Calculated properties

The band of the Si-O stretch of OH bonded to Si (3 modes per cell) at the reacting site after the step Si-O-H* + HfCl4 → Si-O-HfCl3* + HCl (earlier: SiCl4 binds at O-H and loses Cl as HCl, then H2O replaces the grafted group's Cl with OH, releasing HCl (three times)) on α-cristobalite SiO<sub>2</sub>(101) surface with 4.9 single silanol groups per nm² (cell area 1.6 nm²) was studied in r²SCAN+rVV10 (remark: such values missed their lab check in r2SCAN+rVV10; the product may have lower forms), where its intensity-weighted band centre (harmonic) equals 918 cm^-1 and its vibrational wavenumber in the harmonic approximation with hydrogen exchanged for deuterium equals 927 cm^-1.